First-principles data

r2SCAN+SOC run on AlGa11 intermetallic (Cm, #8) finished: formation energy = 0.07 eV atom⁻¹